## InGaZnO$_4$ in a low-density amorphous state at 5.53 g/cm³, In atom (bonded to 5 O; 3.86 Å from the defect) at interstitial H (charge -1; as H on metal; nearest metals In at 1.8 Å, In at 2.0 Å, In at 3.3 Å, Zn at 3.4 Å and Ga at 3.4 Å)
r2SCAN results
remark: not checked against measurements; a learned potential made the glass; usually not the lowest form at this charge; without the cell's charged background, about 0.2 eV higher per unit of positive charge; with the core hole its sign may differ
initial-state In 1s binding-energy shift (relative to its element's mean in the defect-free film): -0.13 eV
initial-state In 1s binding-energy shift (relative to the same atom without the defect): -0.11 eV

## a-In–Ga–Zn–O with cation ratio In:Ga:Zn = 10:1:1, In atom (bonded to 4 O; to 5 O without the defect; 2.14 Å from the defect) at an O vacancy holding one H (charge -1; as H on metal; the missing O was bonded to 3 In; nearest metals Ga at 1.6 Å, In at 2.1 Å, In at 2.1 Å, In at 2.2 Å and In at 3.9 Å)
r2SCAN results
remark: not checked against measurements; a learned potential made the glass; it may ionize in a larger cell; metals trap two of the electrons, and in HSE06 such forms are almost never as stable as charge +1; without the cell's charged background, about 0.2 eV higher per unit of positive charge; with the core hole its sign may differ
initial-state In 1s binding-energy shift (relative to its element's mean in the defect-free film): 0.74 eV
initial-state In 1s binding-energy shift (relative to the same atom without the defect): 0.36 eV